{"formula": "HfSiO4", "sg": "I41/amd, tetragonal", "case": "Hf-site Be (BeHf)", "xc": "r²SCAN", "unpaired-spin count for q = +2": 0.0, "unpaired-spin count for q = -1": 1, "unpaired-spin count for q = -2": 0.0}
{"formula": "amorphous indium-gallium oxide (1:1 In:Ga)", "case": "O atom (bonded to 2 In and 1 Ga; 3.07 Å from the defect) at an O vacancy (charge 0; the missing O was bonded to 3 In and 1 Ga; nearest metals Ga at 1.5 Å, In at 2.0 Å, In at 2.4 Å, In at 2.5 Å and Ga at 3.5 Å)", "xc": "r²SCAN", "remark": "such values missed their lab check; a learned potential made the glass", "¹⁷O C_Q [MHz]": 3.83, "EFG tensor asymmetry": 0.17}
{"formula": "CaMgSi2O6 in the amorphous state", "case": "one H2O molecule, at one cell's bottleneck, in a ring of 4 Ca, 1 Si and 5 O atoms, centred 1.83 Å from the nearest atom of the undisturbed glass, closest contact H to O 1.47 Å, at the transition state", "xc": "r2SCAN+rVV10", "remark": "a learned potential made the glass; bonds of the glass change; for the intact gas, which may also react with the glass", "guest harm. vib. freq. (highest, glass fixed) [cm^-1]": 3390, "ω_harm of the guest (2nd highest mode, fixed host) [cm^-1]": 2830, "3rd highest guest harmonic frequency in the frozen-host approximation [cm^-1]": 1640, "4th highest harmonic frequency from the guest-only partial Hessian [cm^-1]": 1000, "5th highest harmonic frequency from the guest-only partial Hessian [cm^-1]": 830, "6th highest harmonic frequency from the guest-only partial Hessian [cm^-1]": 800}
{"formula": "Si", "case": "complex formed by C in an interstitial position and a substitutional Au atom (C_i–Au_Si), M_tot = 2 μ_B at q = +1, M_tot = 1 μ_B at q = 0", "xc": "DD-r2SCAN", "remark": "the same atoms are lower as another defect; the spin is unsure; the carrier changes its orbital on the way; such barriers missed their lab check, and real ones can be far lower", "nonradiative hole capture barrier in the Marcus approximation, charge state 0 before capture [eV]": 0.01}
{"formula": "Ni3Si", "sg": "Pm-3m, cubic", "case": "Zr diffusing by the vacancy mechanism, replacing nickel, with a nickel-site vacancy as its partner", "xc": "r²SCAN", "remark": "not checked against measurements; activation energies built on it missed their lab check", "3D migration barrier [eV]": 1.41, "peak energy of the highest impurity–vacancy exchange step, measured from the most strongly bound impurity–vacancy pair [eV]": 1.41}
{"formula": "α-quartz SiO2", "case": "complex formed by Si-site Sn and O-site S (SnSi–SO), charge +1, spin 1/2, about C1 symmetry, nucleus: O with 2 Si at 1.61 to 1.62 Å, 2.99 Å from the atom with the most spin", "xc": "PBEsol on HSE06 geometries", "isotropic hyperfine parameter a for ¹⁷O [MHz]": -5.01, "anisotropic part b of the ¹⁷O hyperfine interaction (A∥ = a_iso + 2b) [MHz]": -4.00, "¹⁷O C_Q [MHz]": -5.06, "Voronoi atomic spin population ρ [electrons]": 0.025}
{"formula": "entrance-channel complex of the gas-phase HfH3Cl + AlH3 → HfH4 + AlH2Cl exchange reaction", "case": "multiplicity: singlet", "xc": "r2SCAN-D4//ωB97X-D3(BJ)", "remark": "not checked against measurements", "298 K enthalpy referenced to the isolated reactants [kJ mol⁻¹]": -191.0}
{"formula": "HfZrO4", "sg": "Pc", "case": "C on O's site next to Sc on Hf's site, polar orthorhombic phase, Hf and Zr in alternate (001) planes, charge -1, on the O site with 2 Hf at 2.04 to 2.13 Å and 1 Zr at 2.17 Å, atom: O with 1 C at 1.53 Å, 1 Sc at 2.07 Å, 1 Zr at 2.11 Å and 1 Hf at 2.77 Å, 1.5 Å from the defect", "xc": "r²SCAN", "net Bader charge on O in the ground state [e]": -1.20, "shift in the QTAIM atomic charge of O from its value in the defect-free crystal [e]": 0.12}
{"formula": "H_ad on the Si-terminated TaSi2(10-12) slab already carrying 15.7 F adatoms per nm²", "case": "lateral cell area: 1.53 nm²", "xc": "rev-vdW-DF2", "remark": "the surface itself rearranges; the layer rearranges into a lower form than its reference; the layer has a lower arrangement that the search missed; the search may have missed a lower arrangement of the layer; may include a further rebuilding of the surface", "shortest interfacial H–Si bond, adsorbate H to surface Si [angstrom]": 1.69, "shortest interfacial H–Ta bond, adsorbate H to surface Ta [angstrom]": 1.87}
{"formula": "Al3Sc", "sg": "Pm-3m", "case": "randomly placed Cu atoms on Al sites, 12.0 per 100 lattice sites, or 16% of the Al sites, atoms at rest, averaged over directions", "xc": "r2SCAN + Kubo-Greenwood on PBEsol geometries", "ρ_res [μΩ cm]": 48.1, "ρ_res/c (c = defect concentration) [μΩ cm per % of sites]": 4.0}
{"formula": "aluminum vacancy near the Al2O3/Al0.25Ga0.75N(0001) interface", "case": "4.1 Å inside Al0.25Ga0.75N from its N-polar (000-1) interface with Al2O3 (interface 2), bonded to 4 N", "xc": "HSE06", "remark": "one site in one model; the defect moves or rebonds away from this site; a broken-symmetry spin state; this method missed its lab check", "effective correlation energy U for defect charge q = +2 [eV]": -0.05, "effective correlation energy U for defect charge q = +1 [eV]": -0.16}
{"formula": "4H-SiC", "case": "Si-site Tc (TcSi), 4H polytype, charge 0, spin 1/2, on the quasi-cubic site of Si, about C1 symmetry, nucleus: Tc with 4 C at 1.97 to 2.04 Å, part of the defect and with the most spin", "xc": "HSE06", "remark": "transition-metal guests' couplings missed their lab check; the orbital term is left out, and may be large", "principal value of A(⁹⁹Tc) smallest in magnitude [MHz]": -20.0, "⁹⁹Tc principal hyperfine coupling constant of intermediate magnitude [MHz]": -271, "principal value of A(⁹⁹Tc) largest in magnitude [MHz]": -417, "core-electron part of the hyperfine constant A_iso(⁹⁹Tc) [MHz]": -71.5}
{"formula": "the gas-phase protolysis SiBr4 + PH3 → PH2SiBr3 + HBr", "xc": "ωB97X-D3(BJ)", "reacting Si-Br bond length in reactant 1 [angstrom]": 2.18, "Si–Br Mayer bond order in the first reactant (reacting bond)": 1.26, "Hirshfeld partial charge on the Si atom of the first reactant [e]": 0.25, "R_H–P (reacting bond in reactant 2) [angstrom]": 1.42, "Mayer bond order of the reacting H-P bond in the second reactant": 0.98}
{"formula": "(1-102) face of alpha-phase Al2O3, hydroxylated to 4.1 terminally bound and 4.1 bridge-bonded OH per nm²", "case": "C atom (in CH3; bonded to 3 H, and to Al of the surface) of reacted AlMe3 (split into C2H6Al (on Al and O) and CH3 (on Al)), at a coverage of 0.82/nm²", "xc": "PBEsol ΔSCF on r2SCAN+rVV10 geometries", "remark": "not checked against measurements; other products may be lower", "C 1s core-level shift (CLS) referenced to C coordinated by 3 H and Al in the free AlMe3 molecule [eV]": -1.93}
{"formula": "reaction Cu(P(CH3)3)(acac)* → Cu(acac)* + P(CH3)3* on Al-terminated θ-CuAl2(001) precovered with 1.6 acac per nm²", "case": "1.83 nm² cell, acac: acetylacetonate", "xc": "rev-vdW-DF2", "remark": "this method missed its lab check on clean surfaces' barriers; the saddle has no imaginary mode on a rigid slab; the surface itself rearranges; the clean surface's value is doubtful", "ΔE_TS relative to the clean surface (gas-phase reference for both) [eV]": 0.08}
{"formula": "amorphous indium-zinc oxide (1:5 In:Zn)", "case": "Zn atom (neighbours O at 1.90, 1.93 and 2.01 Å; H at 1.82 Å; nearest metal Zn at 2.85 Å; 1.82 Å from the defect) at an O vacancy holding one H (charge +1; as H on metal; the missing O was bonded to 2 In and 2 Zn; nearest metals Zn at 2.0 Å, In at 2.2 Å, Zn at 2.3 Å, In at 2.4 Å and In at 2.8 Å)", "xc": "LAK on r2SCAN geometries", "remark": "such values missed their lab check; a learned potential made the glass", "nuclear quadrupole coupling constant C_Q of ⁶⁷Zn [MHz]": -26.1, "EFG tensor asymmetry": 0.48}
{"formula": "PbZrO3", "sg": "Pbam, orthorhombic", "case": "Pb-site Re (RePb), Wyckoff position 4h, coordinated by 8 O at 2.73 Å on average", "xc": "HSE06", "shortest Re–O separation, defect charge +5 [angstrom]": 1.68, "distance of the Re atom from the lattice site, charge +5 [angstrom]": 0.52, "shortest Re–O separation, defect charge +4 [angstrom]": 1.68, "distance of the Re atom from the lattice site, charge +4 [angstrom]": 0.52, "shortest Re–O separation, defect charge +3 [angstrom]": 1.92, "distance of the Re atom from the lattice site, charge +3 [angstrom]": 0.77}
{"formula": "H atom transfer from adsorbed CH3NH2 to the Si-terminated Mo5Si3(110) surface, leaving CH3NH*", "xc": "harmonic transition-state theory on optB88-vdW//rev-vdW-DF2", "remark": "the same calculation in rev-vdW-DF2 missed its lab check on barriers", "log10(k_1/s⁻¹), forward step, T = 200 °C": 5.2, "log10(k_1/s⁻¹), forward step, T = 300 °C": 6.4, "log10(k_1/s⁻¹), forward step, T = 400 °C": 7.3, "300 °C reverse rate constant per site at unit coverages, log10(k/s⁻¹)": -1.8, "log10 of the reactive sticking probability at 300 °C": -1.3}
{"formula": "bare hexagonal La2O3(0001) surface", "case": "Si atom (in SiH3; bonded to 3 H, and to O of the surface) of reacted Si2H6 (split into SiH3 (on O) and SiH3 (on La)), at a coverage of 0.83/nm²", "xc": "PBEsol ΔSCF on r2SCAN+rVV10 geometries", "remark": "not checked against measurements; other products may be lower; a little less sure, as it converged slowly", "ΔBE(Si 2p3/2) vs. Si bonded to 3 H and Si in Si2H6(g) [eV]": -0.91}
{"formula": "Zn at the Mo(110)/bilayer graphene coincidence interface", "case": "1 solute per 1.12 nm², 16:22 surface-cell coincidence, twist 6.2°, graphene strain -0.1% and -2.6%", "xc": "rev-vdW-DF2", "remark": "not checked against measurements; an idealized interface, with no sites tried inside the graphene", "solute segregation energy to the lowest-energy site from a substitutional site in bulk Mo (negative if bound) [eV]": -0.97}
{"formula": "amorphous multicomponent oxide with In, Ga and Zn cations in a mole ratio of 2:1:3", "case": "In atom (bonded to 5 O; to 6 O without the defect; 2.33 Å from the defect) at an O vacancy holding one H (charge -1; as H on metal; the missing O was bonded to 1 In, 1 Ga and 1 Zn; nearest metals Zn at 1.7 Å, Ga at 1.7 Å, In at 2.3 Å, In at 2.8 Å and Zn at 3.2 Å)", "xc": "LAK on r2SCAN geometries", "remark": "such values missed their lab check, which had only other elements; a learned potential made the glass; it may ionize in a larger cell; metals trap two of the electrons, and in HSE06 such forms are almost never as stable as charge +1", "¹¹⁵In nuclear quadrupole coupling constant (C_Q) [MHz]": 198}
{"formula": "arsenic solute at the Σ9 (114)[1-10] coincidence-site-lattice symmetric tilt boundary in bcc molybdenum", "case": "most stable solute configuration, Γ = 1/0.84 atoms/nm²", "xc": "r²SCAN", "r_min(As–Mo) measured from the solute [angstrom]": 2.55, "Bader charge of the As solute [e]": -1.03, "atomic volume of the As solute (Voronoi) [Å^3]": 14.8}
{"formula": "wurtzite ZnO", "sg": "P63mc", "case": "Pt on Zn's site, charge -1, spin 1/2, about Cs symmetry, nucleus: O with 3 Zn at 1.90 to 2.01 Å and 1 Pt at 2.04 Å, 2.04 Å from the atom with the most spin, mean of 2 alike", "xc": "HSE06", "p contribution to the site's PAW-sphere spin magnetisation [electrons]": 0.021}
{"formula": "amorphous indium-zinc oxide (1:1 In:Zn)", "case": "O atom (neighbours Zn at 1.96 Å (which has 4 O), Zn at 2.02 Å (4 O), In at 2.24 Å (5 O), In at 2.26 Å (6 O)), defect-free quenched configuration #6, spectral broadening 1 eV, measured ZnO peak used as the energy calibration standard", "xc": "LAK with a full core hole on r2SCAN geometries", "remark": "not checked against measurements; a learned potential made the glass", "σ_peak (O K-edge absorption, 1st of 2 peaks) [Mb]": 1.01, "cross section at the 2nd of 2 maxima in the O K-edge NEXAFS [Mb]": 1.00}
{"formula": "aqueous oxidation of the Si-B bond of SiH2(OH)-BH3⁻ (a cluster model of boron-doped silicon) by H2O2 with F⁻", "case": "one-step oxidation mechanism, with 3 additional explicit waters, etchant as a preformed complex at 1 M", "xc": "LC-ωPBE-D3(BJ)/SMD//B3LYP-D4", "remark": "this method missed its lab check; the change with temperature is unreliable; continuum solvation is poor at so high a charge", "log10 of the pseudo-first-order Eyring rate constant per bond in s⁻¹ at 80 °C and 1 mol/L preassociated etchant": -10.9}
{"formula": "entrance-channel complex of the gas-phase SnCl2 + Ga(CH3)3 → Sn(CH3)Cl + Ga(CH3)2Cl exchange reaction", "case": "multiplicity: singlet", "xc": "r2SCAN-D4//ωB97X-D3(BJ)", "remark": "not checked against measurements", "298 K enthalpy referenced to the isolated reactants [kJ mol⁻¹]": -22.5}
{"formula": "Ge(100) 2×1 with both atoms of every dimer bearing one H, and Br in place of 3.1 H per nm²", "case": "reaction H(surface) + HBr(g) → Br(surface) + H2(g), A = 1.28 nm² per surface cell", "xc": "RPBE//r2SCAN+rVV10", "remark": "r2SCAN+rVV10 missed its lab check on metals", "coverage-averaged reaction energy, 0 → this coverage [eV]": -0.68, "avg. reaction energy, initial coverage 1.6 nm⁻², final coverage as stated [eV]": -0.63}
{"formula": "MgO", "case": "complex formed by Mg-site Na and O-site N (NaMg–NO), charge +3, spin 1/2, about C1 symmetry, nucleus: Na with 5 O at 2.13 to 2.27 Å and 1 N at 2.31 Å, part of the defect, 2.31 Å from the atom with the most spin", "xc": "DD-PBE0 on HSE06 geometries", "remark": "the isotropic part lacks core polarization", "²³Na isotropic hyperfine coupling constant [MHz]": -5.49, "axial component (A∥ − A_iso)/2 of the sodium-23 hyperfine tensor [MHz]": 0.74}
{"formula": "TiO2-ended tetragonal SrTiO3(001) after HCl adsorption at 2.5 per nm² on the bare surface", "case": "A = 1.21 nm² per surface cell", "xc": "r2SCAN+rVV10", "mean Bader charge per added chlorine atom bonded to 1 Ti [e]": -0.59, "mean Cl-Ti bond length for added Cl bonded to 1 Ti [angstrom]": 2.253}
{"formula": "wurtzite ZnO co-doped with Li (16.7% of cation sites) and Ga (16.7% of cation sites)", "case": "fully relaxed, single Zn32Li8Ga8O48 SQS", "xc": "PBEsol", "remark": "the same calculation in r2SCAN+rVV10 missed its lab check", "ordinary component of the high-frequency dielectric tensor, E ⊥ c": 4.65, "optical dielectric constant along the c-axis": 4.76}
{"formula": "zinc-blende ZnS", "sg": "F-43m", "case": "P on S's site, charge +3, atom: P with 2 S at 2.17 to 2.18 Å and 2 Zn at 2.35 to 2.47 Å, part of the defect", "xc": "r2SCAN ΔSCF", "remark": "such values missed their lab check, which had only other elements", "P 2p XPS chemical shift vs. P on the S site (q = -1) [eV]": 4.62, "P 2p BE shift due to initial-state effects, relative to the P-on-S defect at q = -1 [eV]": 4.57, "final-state component of the P 2p CLS (vs. P_S with q = -1) [eV]": 0.05}
{"formula": "SrTiO3 in the cubic Pm-3m structure with 4.17% of the O atoms replaced by Cl (2.1×10²¹ cm⁻³)", "case": "neutral dopants on a regular lattice, r2SCAN cell of the dopant-free crystal, SOC off", "xc": "LAK on r2SCAN geometries", "remark": "the same calculation in HSE06 missed its lab check; forms that distort the whole host were lower", "calculated change in the gap between the host-like VBM and CBM on doping [eV]": 0.133}